First-principles data

monoclinic barium carbonate
functional: DFT (r2SCAN)
wavenumber of the lowest-lying optical phonon at the Brillouin zone centre (negative if imaginary): 62.34 cm⁻¹

As2CaMn2 (P-3m1, no. 164)
functional: DFT (r2SCAN)
remark: not the ground state
wavenumber of the lowest-lying optical phonon at the Brillouin zone centre (negative if imaginary): 92.94 cm⁻¹

WSi (P4/nmm)
functional: DFT (LDA)
wavenumber of the lowest-lying optical phonon at the Brillouin zone centre (negative if imaginary): 171.5 cm⁻¹

europium dicarbide (EuC2) (I4/mmm, no. 139), +1% (001) biaxial strain
functional: DFT (PBEsol)
wavenumber of the lowest-lying optical phonon at the Brillouin zone centre (negative if imaginary): 232.7 cm⁻¹

GaLaSe2 (P21, no. 4), +2% (001) biaxial strain
functional: MACE-MPA-0 (machine-learned potential)
wavenumber of the lowest-lying optical phonon at the Brillouin zone centre (negative if imaginary): 50.26 cm⁻¹

BGa3N2P2 (P-4m2, no. 115)
functional: DFT (PBEsol)
wavenumber of the lowest-lying optical phonon at the Brillouin zone centre (negative if imaginary): 114.4 cm⁻¹

Ti2InB6 (R-3m)
functional: DFT (r2SCAN)
wavenumber of the lowest-lying optical phonon at the Brillouin zone centre (negative if imaginary): 162.7 cm⁻¹

ordered In0.75Ga0.25As (P-4m2, no. 115)
functional: DFT (PBEsol)
wavenumber of the lowest-lying optical phonon at the Brillouin zone centre (negative if imaginary): 45.14 cm⁻¹
mean κ_lat (T = 300 K): 14.55 W/(m·K)
lattice thermal conductivity κ⊥ (normal to c) at room temperature: 15.10 W/(m·K)
κph ∥ c at room temperature: 13.46 W/(m·K)
average κL at room temperature (isotopically pure): 14.59 W/(m·K)
measured: In0.75Ga0.25As (alloy, F-43m): thermal conductivity 0.08 W/(cm K) (polycrystal, 300 K)

CIn2O (R-3m, no. 166)
functional: hybrid DFT (HSE06)
wavenumber of the lowest-lying optical phonon at the Brillouin zone centre (negative if imaginary): 51.66 cm⁻¹

Be2SSe (P-4m2), +2% biaxial strain in the (100) plane
functional: DFT (r2SCAN)
wavenumber of the lowest-lying optical phonon at the Brillouin zone centre (negative if imaginary): 192.4 cm⁻¹
mean κ_lat (T = 300 K): 63.07 W/(m·K)
lattice thermal conductivity κ⊥ (normal to c) at room temperature: 69.19 W/(m·K)
κph ∥ c at room temperature: 50.85 W/(m·K)
average κL at room temperature (isotopically pure): 73.37 W/(m·K)

YCo2Si2 (I4/mmm)
functional: DFT (r2SCAN)
wavenumber of the lowest-lying optical phonon at the Brillouin zone centre (negative if imaginary): 177.0 cm⁻¹

IrTeCl (P3m1)
functional: r²SCAN+D3(BJ)
wavenumber of the lowest-lying optical phonon at the Brillouin zone centre (negative if imaginary): 149.7 cm⁻¹
mean κ_lat (T = 300 K): 12.86 W/(m·K)
lattice thermal conductivity κ⊥ (normal to c) at room temperature: 18.48 W/(m·K)
κph ∥ c at room temperature: 1.595 W/(m·K)
average κL at room temperature (isotopically pure): 13.04 W/(m·K)

AlB2N3 (Cm, no. 8), external pressure of 10 GPa
functional: r²SCAN+rVV10
wavenumber of the lowest-lying optical phonon at the Brillouin zone centre (negative if imaginary): 152.5 cm⁻¹
mean κ_lat (T = 300 K): 181.0 W/(m·K)
average κL at room temperature (isotopically pure): 189.8 W/(m·K)

Li2MgS4Sn (P2/m, no. 10), in the unit cell of Li2MgSnSe4
functional: PET-OMat-S (machine-learned potential)
wavenumber of the lowest-lying optical phonon at the Brillouin zone centre (negative if imaginary): -95.72 cm⁻¹

HfMoN4Zr2 (Pmmm, no. 47)
functional: SevenNet-0 (machine-learned potential)
wavenumber of the lowest-lying optical phonon at the Brillouin zone centre (negative if imaginary): -141.4 cm⁻¹

InLaTe2 (R3m, no. 160), ε = +2% along [11-20], all other strain components zero
functional: DFT (PBEsol)
wavenumber of the lowest-lying optical phonon at the Brillouin zone centre (negative if imaginary): 48.63 cm⁻¹

HfW2O8 (P-3m1), -0.8% biaxial strain in the (0001) plane
functional: rVV10
remark: doubtful: it relaxed to a cell whose proportions differ from the given one's by over 8%
wavenumber of the lowest-lying optical phonon at the Brillouin zone centre (negative if imaginary): 12.95 cm⁻¹

V4W (R-3m, no. 166)
functional: PET-OMat-S (machine-learned potential)
wavenumber of the lowest-lying optical phonon at the Brillouin zone centre (negative if imaginary): 164.5 cm⁻¹

Ba2Au (P-3m1), +3% shear strain between [11-20] and [0001]
functional: PET-OMat-S (machine-learned potential)
wavenumber of the lowest-lying optical phonon at the Brillouin zone centre (negative if imaginary): 55.85 cm⁻¹

AgCl4In (I-4, no. 82), in the unit cell of NaInCl4
functional: DFT (PBEsol)
wavenumber of the lowest-lying optical phonon at the Brillouin zone centre (negative if imaginary): 24.94 cm⁻¹

BeSe (P4/nmm), +1% uniaxial strain along [100], other dimensions held
functional: DFT (LDA)
wavenumber of the lowest-lying optical phonon at the Brillouin zone centre (negative if imaginary): 130.2 cm⁻¹

AlB2-type zirconium boride, +1.5% shear, axes [0001] and [1-100]
functional: DFT (r2SCAN)
wavenumber of the lowest-lying optical phonon at the Brillouin zone centre (negative if imaginary): 445.0 cm⁻¹
electron-phonon coupling constant λ: 0.126
mean free path of electrons at room temperature: 46.69 nm

In3P3S3Tl2 (Pm, no. 6)
functional: PET-OMAD-S+D3(BJ) (machine-learned potential)
wavenumber of the lowest-lying optical phonon at the Brillouin zone centre (negative if imaginary): 26.73 cm⁻¹

indium(II) telluride (InTe) (R-3m, no. 166)
functional: rVV10
wavenumber of the lowest-lying optical phonon at the Brillouin zone centre (negative if imaginary): 32.18 cm⁻¹